Relaxed structures from a DFT study of a Si dangling bond (backed by two Si and one O) near the interface of Al2O3 on Si(001)

They can include metastable forms and reference structures, such as a clean host or a free molecule. Learned potentials proposed many of the starting structures, and made any amorphous part.

A reaction's end (Al54ClH5O93Si104), relaxed in r2SCAN:
257
Lattice="10.8885 0 0 0 10.8885 0 0.0498 0.3116 31.9149" pbc="T T T"
O 1.46 4.259 0.019
O 4.041 7.104 0.1
Si 8.374 2.582 0.547
Si 0.243 5.305 0.516
Si 5.109 5.93 0.528
Si 6.008 10.44 0.49
Si 7.74 8.775 0.631
Si 10.699 0.438 0.681
Si 2.57 3.203 0.682
Si 3.049 8.266 0.706
Si 6.866 1.349 1.837
Si 1.384 6.976 1.793
Si 6.809 6.986 1.829
Si 1.436 1.563 1.943
Si 9.57 4.176 1.863
Si 9.492 9.705 1.883
Si 4.105 4.355 1.977
Si 4.314 9.694 1.991
Si 5.516 2.856 3.143
Si 8.211 5.605 3.149
Si 2.846 0.174 3.221
Si 0.038 8.327 3.165
Si 8.207 0.151 3.342
Si 0.012 2.87 3.308
Si 2.707 5.678 3.3
Si 5.547 8.286 3.361
Si 6.858 4.237 4.53
Si 1.419 9.695 4.537
Si 4.156 1.558 4.589
Si 1.381 4.267 4.63
Si 9.559 6.974 4.552
Si 9.567 1.521 4.669
Si 4.106 6.982 4.657
Si 6.88 9.66 4.698
Si 0.073 0.148 5.948
Si 5.493 5.587 5.929
Si 5.49 0.18 5.978
Si 2.77 2.899 5.953
Si 8.196 2.913 5.965
Si 0.022 5.633 5.962
Si 8.247 8.303 6.001
Si 2.751 8.362 5.966
Si 1.41 1.525 7.316
Si 6.85 1.546 7.337
Si 4.131 4.26 7.302
Si 9.558 4.268 7.328
Si 6.843 6.945 7.321
Si 1.399 6.993 7.323
Si 4.111 9.709 7.332
Si 9.608 9.694 7.323
Si 2.754 0.171 8.692
Si 8.238 0.173 8.671
Si 0.032 2.886 8.674
Si 5.478 2.921 8.67
Si 2.778 5.622 8.663
Si 8.205 5.614 8.697
Si 5.483 8.33 8.672
Si 0.058 8.355 8.691
Si 4.116 1.558 10.003
Si 1.402 4.263 10.011
Si 9.566 7.012 10.024
Si 6.868 9.696 10.017
Si 9.569 1.531 10.076
Si 6.846 4.254 10.051
Si 4.132 6.968 10.056
Si 1.392 9.707 10.076
Si 5.524 0.232 11.316
Si 0.036 5.645 11.344
Si 2.742 2.883 11.367
Si 8.17 2.882 11.427
Si 5.533 5.635 11.426
Si 2.755 8.328 11.404
Si 8.219 8.35 11.415
Si 0.029 0.167 11.466
Si 4.17 9.766 12.613
Si 4.16 4.201 12.683
Si 9.531 4.324 12.685
Si 6.821 1.505 12.825
Si 1.394 1.563 12.794
Si 1.362 6.965 12.76
Si 6.906 6.998 12.824
Si 9.522 9.705 12.845
Si 2.851 0.153 14.04
Si 10.829 2.984 14.047
Si 2.811 5.559 13.972
Si 5.546 8.52 14.005
Si 5.434 2.87 14.166
Si 8.268 5.596 14.213
Si 10.866 8.295 14.173
Si 8.147 0.171 14.267
Si 4.147 7.096 15.117
Si 1.442 4.227 15.344
Si 1.441 9.712 15.34
Si 9.484 1.689 15.516
Si 6.842 4.186 15.52
Si 4.089 1.484 15.582
Si 9.581 6.946 15.698
Si 6.763 9.694 15.698
Si 0.446 0.623 16.394
Si 5.674 5.971 16.429
Si 2.127 2.31 16.552
Si 2.691 8.188 16.585
Si 0.541 5.842 16.753
Si 7.926 8.084 17.029
Si 5.591 0.408 17.107
Si 7.937 2.721 17.072
O 1.541 7.108 17.082
O 6.767 6.888 17.265
O 6.95 1.376 17.527
Cl 4.089 5.241 17.576
H 0.141 0.326 17.824
O 3.62 8.717 17.785
O 2.112 2.377 18.219
O 0.541 5.081 18.207
H 4.304 2.627 18.419
O 8.452 8.724 18.409
O 8.267 3.337 18.503
H 4.958 2.845 18.692
O 5.234 0.266 18.753
Al 1.59 0.844 19.275
Al 1.011 3.614 19.28
O 1.498 10.018 19.267
Al 7.017 0.833 19.441
Al 3.763 8.224 19.437
O 8.777 0.566 19.601
O 5.467 7.592 19.617
O 0.32 2.027 19.713
O 2.442 4.587 19.79
Al 1.163 6.025 19.801
O 5.489 4.671 19.938
O 7.954 5.584 19.891
O 2.271 7.444 19.983
Al 8.647 9.582 19.959
Al 6.306 6.15 20.081
O 10.717 7.208 20.124
Al 7.611 3.752 20.19
O 6.581 2.247 20.348
Al 0.877 8.772 20.354
O 6.927 10.13 20.397
Al 4.423 11.056 20.439
O 2.888 1.042 20.493
O 0.134 4.688 20.534
Al 3.94 4.398 20.636
Al 9.81 1.553 20.65
Al 9.176 6.562 20.742
O 4.277 9.356 20.712
O 10.186 9.618 20.807
Al 6.018 8.68 21.011
O 8.122 8.057 21.105
O 9.056 3.079 21.198
O 4.133 2.996 21.678
O 6.136 6.615 21.823
O 5.227 0.685 21.943
Al 2.764 1.91 22.043
O 3.456 5.483 22.048
O 10.611 0.9 22.065
Al 5.851 2.455 22.105
O 6.936 4.02 22.095
O 1.399 9.198 22.114
Al 10.467 4.369 22.167
O 1.486 3.142 22.339
O 9.102 5.641 22.287
Al 10.649 10.003 22.525
Al 4.691 6.453 22.797
O 6.225 9.101 22.771
O 7.374 1.627 22.934
Al 8.231 8.403 22.901
Al 6.683 10.889 22.913
Al 8.33 3.081 23.003
Al 2.2 4.63 22.982
O 0.746 5.59 23.038
Al 7.252 5.54 23.133
O 10.022 8.277 23.186
O 2.157 0.914 23.344
O 3.997 7.941 23.292
O 8.37 10.177 23.259
Al 2.444 8.748 23.415
O 10.074 3.127 23.487
Al 0.401 1.751 23.557
Al 10.923 6.96 23.949
O 5.315 2.703 23.992
O 5.514 5.545 24.026
O 7.681 7.12 23.985
O 7.959 4.307 24.347
Al 4.995 9.163 24.295
O 10.754 10.8 24.261
O 3.003 4.08 24.428
O 5.761 10.802 24.523
O 1.481 7.821 24.582
Al 4.765 4.175 24.723
O 3.219 9.766 24.703
Al 9.136 10.462 24.85
Al 2.17 0.429 25.098
Al 5.094 1.395 25.109
O 1.045 2.025 25.334
O 10.271 6.13 25.359
Al 8.883 5.045 25.609
O 3.463 1.556 25.718
Al 7.41 7.66 25.664
O 5.719 8.267 25.663
O 8.563 9.029 25.72
Al 2.321 3.141 25.869
O 8.573 0.597 26.195
Al 2.001 8.413 26.212
O 1.453 10.196 26.438
O 4.496 4.322 26.498
O 1.861 4.903 26.539
O 7.736 6.082 26.463
O 5.887 1.999 26.582
O 9.889 4.212 26.827
O 3.475 7.422 26.769
Al 0.296 5.723 26.919
Al 3.397 5.686 27.071
Al 7.37 1.358 27.186
O 0.803 7.5 27.192
Al 5.192 8.095 27.429
Al 8.239 9.736 27.381
Al 4.732 2.847 27.688
O 7.258 8.275 27.7
Al 0.418 10.85 27.736
O 2.731 2.883 27.75
Al 9.685 2.964 28.002
O 9.951 9.709 27.97
O 7.974 2.638 28.182
Al 7.623 6.576 28.185
O 7.063 10.875 28.226
O 10.623 1.505 28.342
O 5.66 6.526 28.268
O 4.688 9.414 28.386
O 9.444 6.875 28.541
Al 10.653 8.116 28.497
O 0.531 5.213 28.689
O 4.432 1.339 28.78
Al 1.915 4.179 28.904
O 3.323 5.265 28.856
O 1.8 10.925 28.931
Al 2.704 1.526 28.956
O 5.606 3.761 28.965
Al 5.46 10.743 29.122
O 7.967 5.211 29.303
Al 5.009 5.386 29.423
Al 7.29 3.624 29.532
Al 9.821 5.396 29.62
O 9.916 3.503 29.689
O 1.652 2.672 29.914
O 0.581 8.558 29.9
Al 10.852 2.059 30.185
Al 1.405 9.931 30.375
O 5.712 10.922 30.837
O 0.389 0.413 31.032
O 5.534 5.554 31.038
O 7.539 3.149 31.154
O 10.293 6.018 31.164
H 8.211 8.715 31.16
H 3.447 2.899 31.522
O 2.639 9.632 31.492
O 9.791 1.983 31.885

A reaction's end (Al54ClH5O93Si104), relaxed in r2SCAN:
257
Lattice="10.8885 0 0 0 10.8885 0 0.0498 0.3116 31.9149" pbc="T T T"
O 1.465 4.252 0.011
O 4.047 7.093 0.096
Si 0.247 5.297 0.516
Si 5.117 5.921 0.531
Si 6.01 10.428 0.494
Si 8.372 2.579 0.552
Si 7.744 8.764 0.631
Si 10.699 0.434 0.683
Si 2.573 3.194 0.68
Si 3.053 8.252 0.706
Si 6.873 1.335 1.84
Si 1.393 6.961 1.797
Si 6.817 6.973 1.833
Si 1.442 1.551 1.942
Si 9.578 4.165 1.866
Si 9.5 9.692 1.881
Si 4.114 4.341 1.975
Si 4.32 9.675 1.995
Si 5.525 2.841 3.145
Si 2.852 0.157 3.222
Si 8.22 5.591 3.153
Si 0.048 8.313 3.165
Si 8.216 0.136 3.344
Si 0.02 2.855 3.312
Si 2.719 5.661 3.303
Si 5.555 8.267 3.367
Si 6.872 4.217 4.535
Si 1.431 9.674 4.541
Si 4.168 1.537 4.588
Si 1.395 4.247 4.633
Si 9.574 6.957 4.552
Si 9.58 1.501 4.675
Si 4.12 6.957 4.667
Si 6.893 9.642 4.7
Si 5.51 5.561 5.942
Si 0.087 0.125 5.954
Si 5.503 0.16 5.98
Si 2.785 2.874 5.952
Si 8.209 2.892 5.972
Si 0.036 5.613 5.963
Si 2.764 8.339 5.973
Si 8.264 8.285 6.001
Si 1.431 1.498 7.319
Si 6.865 1.521 7.344
Si 4.15 4.22 7.31
Si 9.577 4.247 7.332
Si 6.869 6.926 7.323
Si 1.417 6.963 7.331
Si 4.13 9.686 7.336
Si 9.626 9.667 7.331
Si 2.775 0.145 8.7
Si 8.254 0.146 8.676
Si 0.056 2.862 8.672
Si 5.492 2.881 8.691
Si 2.8 5.585 8.664
Si 8.229 5.596 8.704
Si 0.076 8.323 8.702
Si 5.508 8.308 8.672
Si 4.139 1.508 10.038
Si 1.431 4.223 10.019
Si 6.861 4.237 10.049
Si 4.168 6.928 10.041
Si 9.592 6.981 10.049
Si 6.887 9.671 10.03
Si 9.59 1.509 10.068
Si 1.42 9.671 10.079
Si 5.542 0.175 11.367
Si 2.769 2.849 11.392
Si 8.193 2.87 11.408
Si 0.079 5.607 11.358
Si 5.558 5.611 11.441
Si 2.8 8.278 11.385
Si 8.229 8.322 11.43
Si 0.049 0.139 11.45
Si 4.189 4.179 12.706
Si 9.555 4.292 12.684
Si 4.216 9.645 12.658
Si 1.42 1.503 12.796
Si 6.844 1.52 12.814
Si 1.441 6.919 12.756
Si 9.541 9.69 12.833
Si 6.93 6.967 12.857
Si 10.832 2.924 14.028
Si 2.862 5.521 14.036
Si 2.874 10.943 14.018
Si 0.045 8.27 14.103
Si 5.555 8.407 14.13
Si 8.167 0.19 14.233
Si 5.478 2.878 14.192
Si 8.316 5.58 14.223
Si 1.439 4.149 15.32
Si 4.204 6.944 15.334
Si 1.446 9.655 15.343
Si 4.076 1.431 15.502
Si 9.502 1.66 15.524
Si 6.864 4.252 15.568
Si 9.676 6.979 15.636
Si 6.806 9.756 15.68
Si 0.454 0.575 16.403
Si 2.158 2.256 16.522
Si 2.685 8.134 16.611
Si 0.556 5.789 16.711
Si 5.851 6.018 16.736
Si 8.139 8.268 16.954
Si 5.579 0.464 17.074
Si 7.956 2.753 17.051
Cl 4.182 3.889 17.164
O 1.608 6.986 17.188
O 7.037 7.085 17.17
O 6.954 1.413 17.515
H 0.127 0.267 17.832
O 3.556 8.758 17.809
H 5.335 5.803 18.084
O 2.054 2.308 18.202
O 0.481 5.041 18.208
O 8.633 8.875 18.366
O 8.271 3.361 18.5
H 3.191 4.4 18.603
O 5.172 0.408 18.722
Al 1.029 3.578 19.223
Al 1.571 0.835 19.281
O 1.505 10.009 19.321
Al 6.999 0.916 19.389
O 2.674 4.517 19.482
Al 3.674 8.315 19.465
O 8.758 0.652 19.634
O 5.382 7.656 19.617
O 0.321 2.043 19.75
Al 1.039 6.128 19.666
O 7.881 5.654 19.831
O 5.462 4.654 19.925
Al 8.637 9.692 19.928
Al 6.211 6.183 19.979
O 2.205 7.445 19.995
O 10.607 7.234 20.069
Al 7.572 3.81 20.151
O 6.573 2.295 20.349
O 6.879 10.182 20.286
Al 4.436 0.236 20.409
Al 0.815 8.799 20.385
O 2.882 1.081 20.493
O 0.474 4.689 20.589
Al 9.792 1.625 20.672
Al 3.981 4.379 20.698
Al 9.038 6.686 20.694
O 4.244 9.433 20.718
O 10.147 9.653 20.832
Al 5.999 8.744 20.97
O 8.038 8.151 21.085
O 9.092 3.208 21.157
O 4.138 2.998 21.72
O 6.088 6.613 21.769
O 5.232 0.723 21.941
O 3.38 5.485 21.993
O 10.56 0.944 22.092
Al 2.792 1.875 22.077
Al 5.871 2.479 22.107
O 6.93 4.053 22.076
Al 10.432 4.457 22.104
O 1.351 9.204 22.127
O 9.086 5.714 22.19
O 1.524 3.099 22.395
Al 10.614 10.042 22.55
Al 4.637 6.474 22.742
O 6.206 9.144 22.744
O 7.395 1.669 22.915
Al 8.183 8.453 22.897
Al 6.669 10.934 22.934
Al 8.332 3.141 22.99
Al 2.147 4.638 22.995
O 0.704 5.611 23.059
Al 7.195 5.582 23.098
O 9.974 8.299 23.182
O 2.15 0.864 23.341
O 3.964 7.966 23.256
O 8.346 10.217 23.274
O 10.076 3.207 23.443
Al 2.413 8.777 23.421
Al 0.414 1.829 23.527
O 5.328 2.726 24.008
O 5.463 5.567 23.976
Al 10.892 6.996 23.957
O 7.636 7.149 23.957
O 7.95 4.37 24.311
Al 4.971 9.179 24.285
O 10.745 10.802 24.277
O 2.995 4.117 24.425
O 5.734 10.826 24.52
O 1.454 7.845 24.583
Al 4.752 4.2 24.721
O 3.2 9.757 24.733
Al 9.127 10.482 24.864
Al 2.131 0.441 25.102
Al 5.072 1.417 25.121
O 1.032 2.065 25.299
O 10.242 6.165 25.367
Al 8.867 5.067 25.604
O 5.699 8.283 25.649
O 3.435 1.575 25.707
Al 7.388 7.675 25.653
O 8.54 9.043 25.716
Al 2.309 3.168 25.866
O 8.55 0.614 26.2
Al 1.996 8.437 26.21
O 7.707 6.094 26.45
O 1.432 10.219 26.447
O 4.482 4.339 26.496
O 1.844 4.924 26.526
O 5.865 2.008 26.595
O 9.867 4.22 26.815
O 3.464 7.434 26.766
Al 0.281 5.743 26.919
Al 3.378 5.7 27.074
Al 7.352 1.37 27.2
O 0.797 7.518 27.19
Al 5.176 8.107 27.425
Al 8.217 9.745 27.383
Al 4.715 2.864 27.698
O 7.237 8.283 27.691
O 2.717 2.899 27.75
Al 0.401 10.854 27.756
Al 9.672 2.977 28.002
O 9.929 9.716 27.968
O 7.959 2.652 28.189
Al 7.607 6.583 28.178
O 7.047 10.883 28.232
O 10.609 1.514 28.341
O 5.643 6.537 28.266
O 4.672 9.43 28.375
O 9.434 6.878 28.524
Al 10.638 8.126 28.491
O 0.518 5.22 28.682
O 4.416 1.352 28.786
Al 1.901 4.189 28.923
O 3.308 5.276 28.858
O 1.792 10.932 28.936
Al 2.688 1.536 28.959
O 5.594 3.776 28.967
Al 5.442 10.751 29.129
O 7.957 5.223 29.3
Al 4.995 5.4 29.427
Al 7.276 3.639 29.543
Al 9.81 5.406 29.621
O 9.908 3.514 29.688
O 1.636 2.677 29.915
O 0.566 8.571 29.891
Al 10.837 2.065 30.193
Al 1.403 9.932 30.381
O 5.703 10.917 30.842
O 0.388 0.415 31.031
O 5.54 5.552 31.035
O 7.538 3.157 31.159
O 10.299 6.02 31.162
H 8.212 8.703 31.158
H 3.445 2.89 31.515
O 2.639 9.614 31.489
O 9.789 1.98 31.88

A reaction's end (Al54ClH5O93Si104), relaxed in r2SCAN:
257
Lattice="10.8885 0 0 0 10.8885 0 0.0498 0.3116 31.9149" pbc="T T T"
O 1.466 4.247 0.019
O 4.045 7.087 0.099
Si 8.373 2.574 0.547
Si 0.249 5.292 0.52
Si 5.116 5.915 0.529
Si 6.014 10.424 0.489
Si 7.745 8.755 0.624
Si 10.701 0.431 0.676
Si 2.574 3.185 0.677
Si 3.053 8.249 0.705
Si 6.877 1.326 1.838
Si 1.396 6.954 1.799
Si 6.819 6.965 1.828
Si 1.444 1.543 1.94
Si 9.581 4.155 1.865
Si 9.502 9.684 1.872
Si 4.115 4.33 1.973
Si 4.325 9.669 1.992
Si 5.526 2.828 3.141
Si 8.222 5.581 3.148
Si 2.855 0.148 3.217
Si 0.046 8.303 3.162
Si 8.219 0.122 3.341
Si 0.022 2.845 3.311
Si 2.72 5.649 3.302
Si 5.557 8.257 3.362
Si 6.876 4.202 4.526
Si 1.434 9.662 4.534
Si 4.17 1.524 4.586
Si 1.399 4.234 4.633
Si 9.574 6.943 4.55
Si 9.584 1.486 4.67
Si 4.124 6.944 4.662
Si 6.896 9.627 4.699
Si 0.091 0.11 5.948
Si 5.515 5.542 5.93
Si 5.504 0.144 5.977
Si 2.788 2.86 5.954
Si 8.211 2.877 5.964
Si 0.037 5.599 5.961
Si 2.765 8.326 5.965
Si 8.262 8.265 6.003
Si 1.434 1.479 7.318
Si 6.871 1.503 7.337
Si 4.163 4.205 7.304
Si 9.579 4.227 7.327
Si 6.866 6.898 7.322
Si 1.419 6.952 7.324
Si 9.631 9.648 7.323
Si 4.129 9.668 7.332
Si 2.813 5.576 8.648
Si 2.773 0.122 8.702
Si 8.26 0.126 8.665
Si 0.057 2.842 8.667
Si 5.499 2.859 8.686
Si 8.227 5.565 8.704
Si 0.078 8.308 8.698
Si 5.501 8.281 8.666
Si 4.146 1.484 10.03
Si 1.45 4.209 9.988
Si 9.592 6.959 10.035
Si 6.894 9.639 10.005
Si 9.596 1.48 10.066
Si 6.869 4.2 10.059
Si 4.154 6.919 10.053
Si 1.414 9.654 10.088
Si 5.548 0.128 11.341
Si 0.103 5.591 11.32
Si 2.77 2.833 11.37
Si 8.2 2.818 11.423
Si 5.554 5.588 11.427
Si 2.777 8.265 11.414
Si 8.233 8.303 11.416
Si 0.047 0.119 11.467
Si 9.618 4.251 12.632
Si 4.182 4.159 12.688
Si 4.211 9.644 12.664
Si 6.853 1.422 12.814
Si 1.429 1.503 12.792
Si 1.394 6.904 12.78
Si 6.93 6.943 12.828
Si 9.533 9.658 12.845
Si 10.858 2.913 14.048
Si 2.832 5.492 14.016
Si 2.89 10.978 14.03
Si 5.48 2.81 14.121
Si 8.384 5.56 14.117
Si 5.54 8.371 14.112
Si 10.878 8.251 14.167
Si 8.156 10.983 14.295
Si 7.009 4.123 15.347
Si 4.149 6.936 15.297
Si 1.458 9.666 15.317
Si 1.436 4.177 15.367
Si 4.103 1.463 15.544
Si 9.518 1.617 15.522
Si 9.579 6.915 15.691
Si 6.745 9.628 15.752
Si 0.484 0.574 16.406
Si 5.785 5.721 16.429
Si 2.155 2.273 16.569
Si 2.672 8.175 16.623
Si 0.524 5.819 16.755
Si 7.973 2.708 17.031
Si 5.581 0.429 17.099
O 1.536 7.073 17.13
Si 7.889 7.989 17.071
Cl 4.661 4.144 17.333
O 6.772 6.731 17.314
O 6.96 1.381 17.496
H 0.15 0.27 17.826
O 3.546 8.824 17.809
H 3.983 6.569 18.116
O 2.169 2.369 18.234
O 0.466 5.074 18.214
O 8.425 8.66 18.439
O 8.248 3.373 18.456
H 3.554 6.099 18.498
O 5.187 0.392 18.743
Al 1.593 0.876 19.289
Al 1.04 3.645 19.262
O 1.464 10.058 19.299
Al 7.001 0.905 19.416
Al 3.728 8.277 19.45
O 8.763 0.61 19.585
O 5.465 7.684 19.609
O 0.315 2.069 19.679
O 2.47 4.675 19.679
Al 1.135 6.069 19.794
O 5.412 4.779 19.91
O 7.923 5.634 19.88
Al 8.614 9.624 19.943
O 2.228 7.503 20.017
Al 7.612 3.801 20.15
Al 6.276 6.219 20.069
O 10.677 7.232 20.121
O 6.558 2.321 20.317
Al 4.415 0.225 20.429
Al 0.844 8.807 20.372
O 6.894 10.191 20.351
O 2.875 1.08 20.514
Al 9.806 1.603 20.626
Al 3.901 4.458 20.632
O 0.215 4.698 20.569
Al 9.119 6.642 20.734
O 4.254 9.417 20.715
O 10.145 9.645 20.812
Al 6 8.748 21.004
O 8.073 8.119 21.114
O 9.044 3.134 21.164
O 4.123 3.053 21.661
O 6.102 6.664 21.818
O 5.214 0.747 21.935
O 10.601 0.946 22.044
O 3.399 5.527 22.046
Al 2.788 1.933 22.067
Al 5.84 2.516 22.08
O 6.918 4.074 22.074
O 1.361 9.236 22.127
Al 10.432 4.44 22.161
O 9.075 5.698 22.262
O 1.501 3.148 22.375
Al 10.62 10.052 22.525
Al 4.651 6.494 22.783
O 6.206 9.16 22.766
O 7.357 1.683 22.914
Al 8.196 8.46 22.912
Al 6.659 10.949 22.924
Al 8.312 3.135 22.98
Al 2.164 4.664 23
O 0.71 5.622 23.062
Al 7.217 5.59 23.122
O 9.987 8.32 23.194
O 2.16 0.921 23.346
O 3.974 7.99 23.283
O 8.346 10.234 23.267
Al 2.417 8.791 23.42
Al 0.405 1.812 23.526
O 10.055 3.177 23.456
O 5.292 2.745 23.986
O 5.483 5.587 24.012
Al 10.893 7.006 23.96
O 7.65 7.164 23.983
O 7.942 4.357 24.329
Al 4.973 9.201 24.298
O 10.738 10.845 24.251
O 2.987 4.129 24.439
O 5.731 10.847 24.521
O 1.458 7.856 24.583
Al 4.747 4.218 24.724
O 3.194 9.784 24.732
Al 9.126 10.505 24.854
Al 2.14 0.463 25.1
Al 5.069 1.44 25.108
O 1.029 2.072 25.312
O 10.244 6.169 25.369
Al 8.862 5.074 25.608
O 3.439 1.59 25.721
Al 7.393 7.695 25.669
O 5.703 8.307 25.664
O 8.547 9.067 25.718
Al 2.304 3.176 25.869
O 8.562 0.634 26.201
Al 1.992 8.451 26.208
O 1.422 10.232 26.439
O 4.483 4.357 26.501
O 1.841 4.931 26.546
O 7.713 6.109 26.462
O 5.871 2.033 26.58
O 9.867 4.237 26.825
O 3.462 7.45 26.77
Al 0.276 5.754 26.923
Al 3.377 5.715 27.075
Al 7.352 1.388 27.188
O 0.793 7.532 27.191
Al 5.174 8.121 27.43
Al 8.224 9.765 27.383
Al 4.717 2.877 27.689
O 7.248 8.3 27.697
Al 0.401 10.871 27.749
O 2.721 2.911 27.751
Al 9.67 2.988 28.005
O 9.933 9.732 27.979
O 7.959 2.662 28.191
Al 7.61 6.599 28.188
O 7.046 10.901 28.223
O 10.611 1.527 28.345
O 5.649 6.556 28.277
O 4.671 9.439 28.389
O 9.434 6.894 28.542
Al 10.64 8.139 28.496
O 0.516 5.235 28.691
O 4.422 1.365 28.782
Al 1.901 4.202 28.907
O 3.309 5.291 28.86
O 1.797 10.943 28.931
Al 2.694 1.548 28.955
O 5.595 3.786 28.964
Al 5.447 10.766 29.123
O 7.957 5.233 29.309
Al 4.997 5.409 29.423
Al 7.276 3.648 29.542
Al 9.811 5.416 29.626
O 9.907 3.522 29.694
O 1.64 2.691 29.912
O 0.574 8.575 29.897
Al 10.844 2.074 30.187
Al 1.412 9.939 30.374
O 5.708 10.925 30.84
O 0.397 0.421 31.027
O 5.539 5.548 31.035
O 7.535 3.158 31.16
O 10.297 6.021 31.173
H 8.212 8.691 31.153
H 3.444 2.877 31.514
O 2.639 9.617 31.494
O 9.788 1.976 31.88
